At the DFT-LDA level, NbTiN2 (space group Fd-3m) (remark: doubtful: it includes the strain energy of another functional's geometry) shows a heat of formation of -1.80 eV atom⁻¹.
According to HSE06 hybrid DFT, In2Sc2YN5 (space group I4mm) has a computed electronic band gap of 1.71 eV.
At the DFT (PBEsol) level, GeSi2O6 (space group C222) (at 2 GPa) shows a unit-cell parameter a of 5.117 angstrom, a unit cell dimension b of 8.969 angstrom, a c-axis length of 5.651 angstrom, a volumetric mass density of 2.878 g/cm³, a mean nearest-neighbor separation of 1.625 angstrom and a mean distance between the germanium site and the 4 closest atoms of 1.725 angstrom.
According to DFT (PBEsol), HfSi3O8 (space group Immm) has a heat of formation of -2.87 eV atom⁻¹.